Computed values

At the r²SCAN+U level, MgFeF4 [Cmmm] (at 300 K) shows a lattice thermal conductivity along the a axis within a single 100 nm grain of 6.1 W/(m K), an intragranular κ$_{lat}$ along the b axis (grain size 100 nm) of 6.9 W/(m K) and a lattice thermal conductivity along the c axis within a single 100 nm grain of 9.4 W/(m K).

According to r²SCAN+U, brownmillerite Sr$_2$MnGaO$_5$ (at 300 K) has a lattice thermal conductivity along the a axis within a single 100 nm grain of 2.3 W/(m K), an intragranular κ$_{lat}$ along the b axis (grain size 100 nm) of 2.7 W/(m K) and a lattice thermal conductivity along the c axis within a single 100 nm grain of 3.2 W/(m K).

At the DFT-r2SCAN level, Dy$_2$OS$_2$ [Pnma, #62] (at 300 K) shows a lattice thermal conductivity along the a axis within a single 100 nm grain of 1.2 W/(m K), an intragranular κ$_{lat}$ along the b axis (grain size 100 nm) of 5.1 W/(m K) and a lattice thermal conductivity along the c axis within a single 100 nm grain of 2.1 W/(m K).

At the r²SCAN+rVV10 level, LaAgSe2 [P21/c] (at 300 K) shows a lattice thermal conductivity along the a axis within a single 100 nm grain of 0.56 W/(m K), an intragranular κ$_{lat}$ along the b axis (grain size 100 nm) of 0.82 W/(m K) and a lattice thermal conductivity along the c axis within a single 100 nm grain of 0.77 W/(m K).

At the r²SCAN+U level, barium manganese oxide (Ba$_2$MnO$_4$) [I4/mmm, #139] (at 300 K) shows a lattice thermal conductivity along the a axis within a single 100 nm grain of 5.6 W/(m K), an intragranular κ$_{lat}$ along the b axis (grain size 100 nm) of 5.6 W/(m K) and a lattice thermal conductivity along the c axis within a single 100 nm grain of 1.9 W/(m K).

At the DFT-r2SCAN level, Pr4Si3S12 [R3c] (at 300 K) shows a lattice thermal conductivity along the a axis within a single 100 nm grain of 0.40 W/(m K), an intragranular κ$_{lat}$ along the b axis (grain size 100 nm) of 0.40 W/(m K) and a lattice thermal conductivity along the c axis within a single 100 nm grain of 0.75 W/(m K).

At the r²SCAN+rVV10 level, ZnInGaSe4 [I-4] (at 300 K) shows a lattice thermal conductivity along the a axis within a single 100 nm grain of 3.6 W/(m K), an intragranular κ$_{lat}$ along the b axis (grain size 100 nm) of 3.6 W/(m K) and a lattice thermal conductivity along the c axis within a single 100 nm grain of 3.0 W/(m K).

According to r²SCAN+rVV10, rubidium cobalt iron sulfide (Rb$_2$CoFeS$_4$) [Fddd, #70] (at 300 K) (remark: These force constants put the top of the spectrum at 394 cm⁻¹, where frozen waves give 440, so the fit is doubtful) has a lattice thermal conductivity along the a axis within a single 100 nm grain of 2.5 W/(m K), an intragranular κ$_{lat}$ along the b axis (grain size 100 nm) of 0.75 W/(m K) and a lattice thermal conductivity along the c axis within a single 100 nm grain of 0.44 W/(m K).